- Cs$_{3}$Bi$_{3}$Se$_{5}$S (Cm, monoclinic): PET-OMAD-S (machine-learned potential) incompressibility 33 GPa
- RbCuTe (P6$_{3}$/mmc, hexagonal): PBEsol incompressibility 33 GPa
- VFe$_{3}$O$_{6}$ (R3, rhombohedral): PET-OMat-S (machine-learned potential) (remark: not the ground state) incompressibility 179 GPa
- Y$_{2}$ScIn$_{2}$ (Immm, orthorhombic): SevenNet-l3i5 (machine-learned potential) (remark: doubtful: it relaxed to a cell whose proportions differ from the given one's by over 8%) incompressibility 59 GPa
- WCu$_{5}$ (R32, rhombohedral): MACE-MPA-0 (machine-learned potential) incompressibility 184 GPa
- Sb$_{4}$Te$_{4}$SeS (P2/m, monoclinic): LDA incompressibility 41 GPa
- SnSi$_{5}$C$_{6}$ (C222, orthorhombic): PBEsol incompressibility 204 GPa
- HgZn$_{2}$S$_{2}$Te (P3m1, trigonal): PET-MAD-S 1.6 (machine-learned potential) incompressibility 57 GPa
- Y$_{6}$SnGeC$_{2}$ (Fm$\bar{3}$m, cubic): PET-OMat-S (machine-learned potential) incompressibility 81 GPa
- Cu6SnWS8 (F-43m): PET-MAD-S 1.6 (machine-learned potential) incompressibility 61 GPa
- Zr$_{2}$AuZn (P4/mmm, tetragonal): HSE12s incompressibility 115 GPa
- Ta$_{2}$V$_{3}$Cu (R$\bar{3}$m, rhombohedral): PET-OMat-S (machine-learned potential) incompressibility 172 GPa
- CaMgH$_{2}$N$_{2}$ (Pnnm, orthorhombic): PET-OMat-S (machine-learned potential) incompressibility 88 GPa
- ScPt$_{2}$Zn (I4/mmm, tetragonal): MACE-MPA-0 (machine-learned potential) incompressibility 165 GPa
- B$_{6}$P$_{2}$AsSb$_{3}$ (P3m1, trigonal): PBEsol incompressibility 125 GPa
- LaYMn$_{2}$Ru$_{2}$P$_{4}$ (C222, orthorhombic): HISS incompressibility 138 GPa
- Ca2Pt2Sn (Immm): PBEsol incompressibility 88 GPa
- SrCa3Sn2O8 (Pm): rigid-ion Morse (force field) incompressibility 122 GPa
- Al$_{2}$PNbO$_{8}$ (Cmmm, orthorhombic): PBEsol incompressibility 235 GPa
- SrPdZn3 (I4mm): PET-OMat-S (machine-learned potential) incompressibility 54 GPa
- CdAg6Al (P4/mmm): PBEsol incompressibility 113 GPa
- In3BP3Sb (P3m1): PET-OMAD-S (machine-learned potential) incompressibility 61 GPa
- CdHg$_{5}$Se$_{2}$Te$_{4}$ (Cm, monoclinic): PBEsol incompressibility 44 GPa
- RbMgAuSe$_{2}$ (Cmme, orthorhombic): PBEsol incompressibility 22 GPa
- CsNa$_{2}$Bi (Fm$\bar{3}$m, cubic): AM05 incompressibility 15 GPa
- Ti$_{5}$Pt$_{3}$ (P$\bar{4}$m2, tetragonal): PET-OMat-S (machine-learned potential) incompressibility 179 GPa
- LiGeP (P3m1, trigonal): PBEsol incompressibility 42 GPa
- CoPtBr$_{6}$ (R$\bar{3}$, rhombohedral): PBEsol incompressibility 36 GPa
- SrSn$_{5}$ (P6/mmm, hexagonal): MACE-MPA-0 (machine-learned potential) incompressibility 37 GPa
- YLaSi$_{2}$ (Amm2, orthorhombic): HSE06 incompressibility 82 GPa
- Hg$_{2}$Zn$_{4}$S$_{3}$Se$_{3}$ (P3m1, trigonal): PBEsol incompressibility 65 GPa
- Ca2CoPtN (P4/mmm): r2SCAN incompressibility 97 GPa